First-principles data

Sr3Cu2Ga7 [C2/m], Mn substituting for Cu, 1 in 6; PBEsol; energy of substitution 0.67 eV
trigonal GaIn2N3 [P31m, trigonal], neutral N-site vacancy (VN) (next to 1 Ga and 3 In), 36 atoms per supercell; r2SCAN (remark: doubtful); imaginary refractive index (193 nm) 1.142
cubic Cd3MgTe4 [P-43m, cubic]; PBEsol; ν (Hill average) 0.352; polycrystalline longitudinal sound velocity 3.288 km s⁻¹; transverse elastic wave velocity in the polycrystal 1.573 km s⁻¹; θD^el 162.5 K
tetragonal AlZn3 [I4/mmm, tetragonal]; PBEsol; average DOS within approximately ±0.4 eV of the Fermi level 0.319 states/eV per atom
cubic Ca3O4Sr [Pm-3m, cubic], K at the Sr position (KSr), 1 in every 4 substituted; r2SCAN; total spin moment ms of the cell 1 μ_B; largest atomic spin magnetic moment 0.150 μ_B
tetragonal B2Ta3(1 0 1) [P4/mbm, tetragonal], thickness t = 5.8 Å; HSE12s (remark: doubtful: it includes the strain energy of another functional's geometry); surface energy 4.04 J m-2
CaCo2P2, (100)-oriented film, film thickness ~8 Å, plane indexed on the ordered lattice, Sr replacing the outermost Ca atoms; r2SCAN; electron work function 3.40 eV
kesterite CZGeS, Nb at the Ge position (NbGe), 1 in every 4 substituted; r2SCAN; unit-cell edge length a 5.310 Å; c 10.62 Å; average of the 4 shortest interatomic distances from the doping site 2.357 Å; volume change per atom 1.039 %
orthorhombic Ca2InNi4Sb3 [C222, orthorhombic], Ba at the Ca position (BaCa), 1 in every 6 substituted; AM05; average DOS within approximately ±0.4 eV of the Fermi level 0.591 states/eV per atom
orthorhombic calcium dioxide (CaO2) [Pna2_1, orthorhombic], (0 1 0)-oriented surface, thickness t = 5.4 Å; PBEsol; surface energy 1.37 J m-2
tetragonal SiTi2 [I4/mcm, tetragonal]; r2SCAN; average DOS within approximately ±0.4 eV of the Fermi level 0.560 states/eV per atom
AlFe2, (0001)-oriented film, film thickness ~10 Å, {111}-oriented with respect to the parent cubic axes, Co in place of the outermost Fe; HSE06 (remark: doubtful); electron work function 4.19 eV